DFT results

Q: What does PET-OMAD-S (machine-learned potential) give for V5CN4 (R-3m, no. 166) (-2% biaxial strain in the (11-20) plane)?
A: The volume is 8.3 Å³/atom.

Task: estimate the PET-MAD-S 1.6 (machine-learned potential) result for ZrTaNbN3 (C2/m).
Answer: volume 11.3 Å³/atom

Q: What does CHGNet 0.3.0 (machine-learned potential) give for In3AlP2As2 (Cm) (+1.5% biaxial strain in the (100) plane)?
A: The volume is 26.3 Å³/atom.

Task: estimate the optB88-vdW result for Pt2SSeTe2 (P3m1, no. 156).
Answer: volume 22.8 Å³/atom